DFT results

[HSE06+SOC] Zr2Ni2InSb (I-42d, No. 122): undoped conductivity over relaxation time (a, 300 K) = 7.7e-05 ×10¹⁸ per Ω m s, undoped conductivity over relaxation time (a, 600 K) = 0.064 ×10¹⁸ per Ω m s, undoped conductivity over relaxation time (a, 900 K) = 0.75 ×10¹⁸ per Ω m s, undoped conductivity over relaxation time (c, 300 K) = 6e-05 ×10¹⁸ per Ω m s, undoped conductivity over relaxation time (c, 600 K) = 0.055 ×10¹⁸ per Ω m s, undoped conductivity over relaxation time (c, 900 K) = 0.65 ×10¹⁸ per Ω m s
[r2SCAN+SOC] Ba3SbBO3 (P63/mmc, No. 194): undoped conductivity over relaxation time (900 K) = 0.00015 ×10¹⁸ per Ω m s
[r2SCAN+SOC] Ca3HfZr2N6 (C2/m, No. 12) (remark: The undoped crystal's own electrons and holes change the coefficient by 10 μV/K or more up to 10¹⁸ per cm³ at 900 K, and the second set's often at heavier doping and lower temperature too. Those values hang on the gap, and on giving electrons and holes the same relaxation time. r2SCAN usually makes a gap too narrow. HSE06 gives these bands a gap of 1.38 eV): undoped conductivity over relaxation time (600 K) = 0.0026 ×10¹⁸ per Ω m s, undoped conductivity over relaxation time (900 K) = 0.068 ×10¹⁸ per Ω m s
[r2SCAN+SOC] AgPSe3F6 (C2/m, No. 12): undoped conductivity over relaxation time (best conducting, 900 K) = 3.7e-05 ×10¹⁸ per Ω m s, undoped conductivity over relaxation time (second, 900 K) = 2.8e-05 ×10¹⁸ per Ω m s, undoped conductivity over relaxation time (third, 900 K) = 1.9e-05 ×10¹⁸ per Ω m s